Computed values

Y2Ga7 (space group C2/m), (021) surface by DFT (r2SCAN) → workfunction 3.5 eV
Pnma SrRuO3(010) on I41/a SrZnF4(001) by r2SCAN+rVV10 → d_min (film–substrate) 2.09 Å, potential step due to the interface dipole -0.0933 eV